Ca2InZn7 in C222, #21, cadmium-on-zinc substitution (site 3 of 5), 1/21 substitution
functional: DFT-HSE06
near-Fermi-level density of states (DOS, window half-width ≈ 0.4 eV): 0.358 states/eV per atom

CIn6NP in P-1, #2
functional: DFT-PBEsol
near-Fermi-level density of states (DOS, window half-width ≈ 0.4 eV): 0.245 states/eV per atom
alloy formation enthalpy from the C2/m parent compounds In6CN2 and In6CP2: 26.24 meV atom⁻¹

GeMg3Pt12 in P4/mmm, #123
functional: DFT-r2SCAN
near-Fermi-level density of states (DOS, window half-width ≈ 0.4 eV): 0.666 states/eV per atom

Ge2O12Y5 in C2/m, #12
functional: DFT-PBEsol
near-Fermi-level density of states (DOS, window half-width ≈ 0.4 eV): 0.646 states/eV per atom

CuPd2Sn in P4/mmm, #123
functional: r2SCAN+SOC
near-Fermi-level density of states (DOS, window half-width ≈ 0.4 eV): 0.387 states/eV per atom

W4MnCr7Ge2Si2 in Fmm2
functional: DFT-PBEsol
near-Fermi-level density of states (DOS, window half-width ≈ 0.4 eV): 0.983 states/eV per atom
spin polarisation in the vicinity of the Fermi level: -10.78 %
maximum site-projected spin moment: 0.776 μ_B
alloy formation enthalpy from the P4/mmm parent compounds W2Mn4GeSi and W2Cr4GeSi: 5.752 meV atom⁻¹

C2Zr3 in R-3m, #166, neutral carbon vacancy, 35-atom supercell
functional: DFT-PBEsol
near-Fermi-level density of states (DOS, window half-width ≈ 0.4 eV): 0.596 states/eV per atom

AsBi3Se2 in C2/c, #15, neutral selenium vacancy (site 2 of 2), 36-atom supercell
functional: DFT-HSE06
remark: doubtful: the cells may differ in a second way, such as a distortion that only some of them made, so their differences needn't come from the stated change
near-Fermi-level density of states (DOS, window half-width ≈ 0.4 eV): 0.226 states/eV per atom

TiNb2Mo4Al in R-3m
functional: DFT-PBEsol
near-Fermi-level density of states (DOS, window half-width ≈ 0.4 eV): 0.957 states/eV per atom

InPd2Y2 in P4/mbm, #127
functional: optPBE-vdW
near-Fermi-level density of states (DOS, window half-width ≈ 0.4 eV): 0.612 states/eV per atom

ordered Ta0.5Nb0.5W0.5Mo0.5 in F-43m, #216, neutral tantalum vacancy, 32-atom supercell
functional: OFR2
near-Fermi-level density of states (DOS, window half-width ≈ 0.4 eV): 0.778 states/eV per atom

AlIrTa in P-62m, #189, neutral aluminum-on-tantalum antisite defect, 27-atom supercell
functional: rev-vdW-DF2
near-Fermi-level density of states (DOS, window half-width ≈ 0.4 eV): 0.434 states/eV per atom

Ni2AgAl3 in P3m1, neutral Ni-on-Ag antisite, 24-atom cell
functional: DFT-PBEsol
near-Fermi-level density of states (DOS, window half-width ≈ 0.4 eV): 0.527 states/eV per atom

Se2Te3Y6 in C2/m, #12
functional: v2-sregTM
near-Fermi-level density of states (DOS, window half-width ≈ 0.4 eV): 0.611 states/eV per atom

HfIr5Al4 in P4/mmm, Ag substituting for Ir (13-fold site), 1 in 20
functional: DFT-PBEsol
near-Fermi-level density of states (DOS, window half-width ≈ 0.4 eV): 0.232 states/eV per atom

AlAs3Ga4N2 in R3m, #160, neutral nitrogen vacancy (next to 4 Ga), 30-atom supercell
functional: DFT-r2SCAN
near-Fermi-level density of states (DOS, window half-width ≈ 0.4 eV): 0.180 states/eV per atom

FePt5 in P-62m, #189, manganese-on-iron substitution, 1/6 substitution
functional: DFT-r2SCAN
near-Fermi-level density of states (DOS, window half-width ≈ 0.4 eV): 0.901 states/eV per atom
spin polarisation in the vicinity of the Fermi level: -13.38 %
total magnetization of the cell: 32.76 μ_B
maximum site-projected spin moment: 4.158 μ_B

Zr2Si in I4/mcm, Ba substituting for Zr, 1 in 16
functional: DFT-PBEsol
near-Fermi-level density of states (DOS, window half-width ≈ 0.4 eV): 0.693 states/eV per atom

AuBaIn3 in I4mm, #107, neutral barium-on-indium antisite defect (4-fold site), 25-atom supercell
functional: DFT-HSE06
near-Fermi-level density of states (DOS, window half-width ≈ 0.4 eV): 0.347 states/eV per atom

AgCu10Pt in I4/mmm, #139
functional: HISS
near-Fermi-level density of states (DOS, window half-width ≈ 0.4 eV): 0.195 states/eV per atom

scandium monogermanide in Pnma, #62, lead-on-germanium substitution, x_Pb = 25%
functional: DFT-PBEsol
near-Fermi-level density of states (DOS, window half-width ≈ 0.4 eV): 0.542 states/eV per atom

AgCaPdZn in R3m, #160
functional: DFT-PBEsol
near-Fermi-level density of states (DOS, window half-width ≈ 0.4 eV): 0.398 states/eV per atom

Ca6InO8 in Fm-3m, neutral H interstitial, 30-atom cell
functional: DFT-r2SCAN
near-Fermi-level density of states (DOS, window half-width ≈ 0.4 eV): 0.461 states/eV per atom

AlMgPt2 in P4/mmm, #123, neutral aluminum vacancy, 32-atom supercell
functional: DFT-HSE06
near-Fermi-level density of states (DOS, window half-width ≈ 0.4 eV): 0.175 states/eV per atom

ordered Ba0.5Sr0.5ZnSn in P-3m1, #164, neutral tin vacancy, 24-atom supercell
functional: DFT (LDA)
near-Fermi-level density of states (DOS, window half-width ≈ 0.4 eV): 0.389 states/eV per atom

BaGa2Ir in P63/mmc, #194, lead-on-gallium substitution, 1/16 substitution
functional: DFT-r2SCAN
near-Fermi-level density of states (DOS, window half-width ≈ 0.4 eV): 0.602 states/eV per atom

AgGeSi2Sr2 in Fmmm, #69, neutral strontium vacancy (next to 2 Ag, 2 Ge and 8 Si), 24-atom supercell
functional: HISS
near-Fermi-level density of states (DOS, window half-width ≈ 0.4 eV): 0.258 states/eV per atom

Ca2Ga4Pd3Pt in P-4m2, #115
functional: MVS
near-Fermi-level density of states (DOS, window half-width ≈ 0.4 eV): 0.447 states/eV per atom

trichromium silicide in Pm-3n, #223
functional: DFT (LDA)
near-Fermi-level density of states (DOS, window half-width ≈ 0.4 eV): 0.690 states/eV per atom

Ir7Nb5 in Pmm2, #25
functional: TM
near-Fermi-level density of states (DOS, window half-width ≈ 0.4 eV): 0.804 states/eV per atom

Cr5Ir in P4/mmm, #123, gold-on-iridium substitution, 1/4 substitution
functional: DFT-PBEsol
near-Fermi-level density of states (DOS, window half-width ≈ 0.4 eV): 1.039 states/eV per atom
spin polarisation in the vicinity of the Fermi level: 6.40 %
total magnetization of the cell: 3.911 μ_B
maximum site-projected spin moment: 0.596 μ_B

CoFe3Ge3Ni2 in Amm2, #38
functional: DFT-r2SCAN
near-Fermi-level density of states (DOS, window half-width ≈ 0.4 eV): 0.641 states/eV per atom
spin polarisation in the vicinity of the Fermi level: -50.93 %
maximum site-projected spin moment: 2.753 μ_B